compound  space group  case  method  density of states within about 0.2 eV of the Fermi level [states/eV per atom]
Nb4Ti3Mo2  P-3m1  on the lattice of Nb4W3Mo2  DFT-HSE06  1.117